DFT results

As4 Hf1 Mo1 (Cm), Sb-for-As substitution (next to 3 As, 2 Hf and 3 Mo), 1 in 24 / DFT (r2SCAN) / substitution energy E_sub: 0.54 eV
HfZrCN (R3m), P substituting for C, 1 in 7 / MACE-MPA-0 (machine-learned potential) / substitution energy E_sub: 0.95 eV
Ge2 Pt3 Zn3 (Pm), Al-for-Zn substitution (next to 5 Pt and 1 Zn), 1 in 12 / DFT (r2SCAN) (remark: doubtful: it includes the strain energy of another functional's geometry) / substitution energy E_sub: -0.87 eV
Ge1 S1 Se1, I-for-S substitution in a sheet, 1 in 12 / optB86b-vdW (remark: doubtful: it includes the strain energy of another functional's geometry) / substitution energy E_sub: -0.63 eV
SnGe2O6 (C2/c), V substituting for Sn, 1 in 4 / r2SCAN+D3(BJ) (remark: doubtful: it includes the strain energy of another functional's geometry) / substitution energy E_sub: -1.89 eV
Co1 Ir2 Pd1 Si8 (Cmmm), Cu-for-Ir substitution, 1 in 4 / AM05 (remark: doubtful: it includes the strain energy of another functional's geometry) / substitution energy E_sub: 1.93 eV
FePb2TaO6 (Fm-3m), Mg substituting for Fe, 1 in 4 / DFT (PBEsol) (remark: doubtful) / substitution energy E_sub: -2.62 eV
zinc-blende gallium antimonide (F-43m), Ge-for-Sb substitution, 1 in 16 / PET-MAD-S 1.6 (machine-learned potential) / substitution energy E_sub: 0.43 eV